{"formula": "Cu Σ5(310) GB with O inserted into cavity 1", "xc": "LDA (SIESTA, unrelaxed, minimal basis)", "specific GB resistivity γ [fΩ m²]": 0.6026}
{"formula": "P substituting for Ge in plane 3 of the Si₀.₅Ge₀.₅/amorphous Ti₀.₅₀(Si,Ge)0.50 interface (site 4, coordinated by 4 Si, sample 2)", "xc": "r2SCAN meta-GGA", "dopant-induced volume change ΔV [Å^3]": -0.0602, "energy change remaining after removal of the dopant [eV]": 0.00059, "magnitude of the residual volume change ΔV_res after dopant removal [Å^3]": 0.12}
{"formula": "chemisorbed O on 1 ML Rh/Ru(0001) strained by +4%", "xc": "the mean of r²SCAN and BEEF-vdW", "O adsorption energy at 1/4 ML coverage [eV]": -1.95, "change in surface work function upon adsorption of 1/4 ML [eV]": 0.41, "layer inversion energy for the two outermost layers under adsorbed oxygen [eV/atom]": -0.020}
{"formula": "oxygen on a monolayer of Al on Pt(111) at -0.5% strain", "xc": "r²SCAN (our DFT code)", "O adsorption energy at 1/4 ML coverage [eV]": -4.77, "differential O adsorption energy from 1/4 to 1/2 ML [eV]": -5.10}
{"formula": "oxygen on a monolayer of Ni on Cu on Ni(111) at -2% strain", "xc": "PET-MAD (a learned potential)", "O adsorption energy at 1/4 ML coverage [eV]": -3.57, "differential O adsorption energy from 1/4 to 1/2 ML [eV]": -2.32, "differential Ead of O (θ from 1/2 to 1 ML) [eV]": -0.47, "ω⊥ of adsorbed O at θ = 1/4 ML [cm-1]": 570}
{"formula": "amorphous Ni₀.₅₀Si₀.₅₀ contact on Si (sample 3) with C in place of the Si atom at site 3 in the film (adjacent to 3 Ni and 2 Si)", "xc": "a tunnelling model on r²SCAN (VASP, relaxed)", "log10 of the specific contact resistance in Ω cm²": -8.75}
{"formula": "Si(111)/SiO₂ interface (model A, ε = +5.0%) with Si hopping via O-Si⁴⁺-O around site 29 (θ(Si-O-Si) = 148°, 131°)", "xc": "HSE06 (VASP, on relaxed structures)", "defect formation energy E_form, taking the atom in crystalline silicon as the reference [eV]": 2.04, "migration energy barrier [eV]": 2.92}
{"formula": "Si hopping along Si¹⁺-C(for Si¹⁺)-O at a Si(110)/SiO2 interface, model D (entry 51: Si-Si 2.46 Å, Si-O-Si 149°)", "xc": "HSE06 hybrid DFT", "defect formation energy E_form, taking the atom in crystalline silicon as the reference [eV]": 0.623, "total-energy change for the migration step [eV]": -2.62}
{"formula": "phosphorus dopant replacing silicon at site 2 of atomic plane 5 (coordinated by 4 Si) at the interface between silicon and amorphous Ti₀.₃₃Si₀.₆₇, sample 1", "xc": "r²SCAN (VASP, relaxed, force limit: 0.015, k points: 4)", "ΔE_seg (bulk reference) [eV]": -0.365, "change in electron Schottky barrier height [eV]": -0.987, "dopant-induced volume change ΔV [Å^3]": -1.61}
{"formula": "N hop along O-Si(IV)-S (S on the O site, SiO₂/Si(111) interface, model A, around site 19, θ(Si-O-Si) = 140° and 130°)", "xc": "PET-MAD (a learned potential)", "defect formation energy E_form, taking the atom in crystalline silicon as the reference [eV]": 3.10, "migration energy barrier [eV]": 0.158}
{"formula": "hop of one calcium atom along the Si¹⁺–O–Si⁴⁺ linkage at the interface of (110)-oriented silicon with SiO₂ (model C, crossing path 10, Si–O–Si angle of 135°)", "xc": "PET-MAD (a learned potential)", "defect formation energy E_form, taking the atom in crystalline silicon as the reference [eV]": -3.80, "migration energy barrier [eV]": 0.164}
{"formula": "interfacial B diffusion step along O-Si⁴⁺-O in thick Si(001)/SiO₂ with interface roughness (model C, site 34, θ(Si-O-Si) = 150° and 149°, q = +1)", "xc": "HSE06 (VASP, on relaxed structures)", "total-energy change for the migration step [eV]": -2.13, "migration energy barrier [eV]": 1.26}
{"formula": "oxygen diffusion via Si⁰–Si²⁺–O at the +5.0% strained Si(001)/SiO₂ interface (model B, entry 29, d(Si–Si) = 2.36 Å, ∠Si–O–Si = 143°)", "xc": "PET-MAD (a learned potential)", "total-energy change for the migration step [eV]": 5.20, "migration energy barrier [eV]": 5.67}
{"formula": "Ga for Ge in plane 1 (site 4, with 2 Ti, 1 Ge and 2 Si as neighbours) at a contact of amorphous Ti0.33(Si,Ge)0.67 on Si0.5Ge0.5, sample 4", "xc": "PET-MAD (a learned potential, unrelaxed)", "ΔE_seg (bulk reference) [eV]": 0.118}
{"formula": "Sb-doped a-Ti₀.₅₀(Si,Ge)0.50/Si₀.₅Ge₀.₅ contact sample 3 (dopant on Si site 1, plane 4, coordination: 1 Ge + 3 Si)", "xc": "r²SCAN (VASP, relaxed)", "ΔE_seg (bulk reference) [eV]": -0.534, "change in electron Schottky barrier height [eV]": -0.641, "dopant-induced volume change ΔV [Å^3]": 14.1}
{"formula": "Sb substituting for Si in the film (site 10, 4 Ti and 3 Si neighbors) of the amorphous Ti₀.₅₀Si₀.₅₀/Si contact (wide sample 10)", "xc": "r²SCAN (VASP, relaxed)", "ΔE_seg (bulk reference) [eV]": -1.11, "change in electron Schottky barrier height [eV]": -0.029, "dopant-induced volume change ΔV [Å^3]": 9.00}
{"formula": "In substituting for Si in the film (site 1, 1 Ge and 3 Si neighbors) of the amorphous Ti₀.₅₀(Si,Ge)0.50/Si₀.₅Ge₀.₅ contact (sample 7)", "xc": "PET-MAD (a learned potential, unrelaxed)", "ΔE_seg (bulk reference) [eV]": 0.204}
{"formula": "oxygen adlayer on a Ni(111) slab strained by -4.8%", "xc": "PET-MAD (a learned potential)", "O adsorption energy at 1/4 ML coverage [eV]": -3.32, "differential O adsorption energy from 1/4 to 1/2 ML [eV]": -2.02, "differential Ead of O (θ from 1/2 to 1 ML) [eV]": 0.0926, "ω⊥ of adsorbed O at θ = 1/4 ML [cm-1]": 588}
{"formula": "carbon diffusion step along S-Si⁴⁺-O (S replacing O, around 21, 141° and 117° Si-O-Si angles) in model A of the -2.0%-strained Si(110)–SiO₂ boundary", "xc": "PET-MAD (a learned potential)", "defect formation energy E_form, taking the atom in crystalline silicon as the reference [eV]": 2.48, "total-energy change for the migration step [eV]": 1.99}
{"formula": "oxygen on a monolayer of Ag on Au on Ag(111)", "xc": "the mean of r²SCAN and BEEF-vdW", "O adsorption energy at 1/4 ML coverage [eV]": -0.45, "change in surface work function upon adsorption of 1/4 ML [eV]": 1.1, "layer inversion energy for the two outermost layers under adsorbed oxygen [eV/atom]": 0.14}
{"formula": "oxygen on a monolayer of V on Os on Ru(0001)", "xc": "PET-MAD (a learned potential)", "O adsorption energy at 1/4 ML coverage [eV]": -6.84, "differential O adsorption energy from 1/4 to 1/2 ML [eV]": -6.17, "differential Ead of O (θ from 1/2 to 1 ML) [eV]": -5.24, "ω⊥ of adsorbed O at θ = 1/4 ML [cm-1]": 530}
{"formula": "Σ3 (110) twist boundary in molybdenum with interstitial carbon at position 2", "xc": "PET-MAD (a learned potential)", "E_seg per defect [eV]": -1.16, "grain boundary excess volume [Å]": 0.261}
{"formula": "Cu Σ7(123) GB with a monovacancy at the expanded site (3× supercell)", "xc": "PET-MAD (a learned potential)", "E_seg per defect [eV]": -0.886, "grain boundary energy (GBE) [J m⁻²]": 0.99, "grain boundary excess volume [Å]": 0.279}
{"formula": "B hopping along Si²⁺-N(for O)-Ge(for Si⁴⁺) at a Si(001)/SiO2 interface, model B (across 32: Si-O-Si 168°) at +7.5% strain", "xc": "PET-MAD (a learned potential)", "total-energy change for the migration step [eV]": -0.366, "migration energy barrier [eV]": 2.34}
{"formula": "COF₂ + F₃Si–OCF₃ exchange reaction", "xc": "r²SCAN-D4 (Psi4, basis: jun-cc-pV(Q+d)Z)", "activation barrier [eV]": 1.460, "reaction energy ΔE [eV]": -0.471}
{"formula": "Ru (101̄3) grain boundary with C at interstitial site 1 and substitutional O at the tight site", "xc": "PET-MAD (a learned potential)", "E_seg per defect [eV]": -0.726, "grain boundary energy (GBE) [J m⁻²]": -0.421, "grain boundary excess volume [Å]": 0.903}
{"formula": "S substituting for Si in the film (site 1, 2 Ti and 4 Si neighbors) of the amorphous Ti₀.₅₀Si₀.₅₀/Si contact (wide sample 2)", "xc": "r2SCAN meta-GGA", "dopant-induced volume change ΔV [Å^3]": -4.21, "energy change remaining after removal of the dopant [eV]": -0.00044, "magnitude of the residual volume change ΔV_res after dopant removal [Å^3]": 0.31}
{"formula": "As for Si in plane 4 (site 2, with 4 Si as neighbours) at a contact of amorphous Co0.50Si0.50 on Si, sample 2", "xc": "HSE06+SOC", "ΔE_seg (bulk reference) [eV]": -0.761, "change in electron Schottky barrier height [eV]": -1.06}
{"formula": "Rh/Pd/Ir(111) surface (one Rh layer) with adsorbed oxygen", "xc": "the mean of r²SCAN and BEEF-vdW", "O adsorption energy at 1/4 ML coverage [eV]": -2.42, "differential O adsorption energy from 1/4 to 1/2 ML [eV]": -1.84, "change in surface work function upon adsorption of 1/4 ML [eV]": 0.45, "ω⊥ of adsorbed O at θ = 1/4 ML [cm-1]": 483, "layer inversion energy for the two outermost layers under adsorbed oxygen [eV/atom]": 0.11}
{"formula": "W Σ7(123) GB with O substituted at the loose site", "xc": "PET-MAD (a learned potential, grain ang: 16, relaxed ang: 12)", "E_seg per defect [eV]": -3.75, "grain boundary excess volume [Å]": 0.574}
{"formula": "oxygen adsorbed on Pt(111) after dosing 1000 L O₂ at 350 K", "xc": "kinetic Monte Carlo on BEEF-vdW (Quantum ESPRESSO)", "O coverage [ML]": 0.18}
{"formula": "Σ3 (111) twin boundary in copper with one host atom replaced by sulfur at the spacious site and one removed from the crowded site per 7 boundary unit cells", "xc": "r2SCAN meta-GGA", "E_seg per defect [eV]": -0.302, "grain boundary energy (GBE) [J m⁻²]": 0.267, "grain boundary excess volume [Å]": 0.527, "specific GB resistivity γ [fΩ m²]": 0.4076}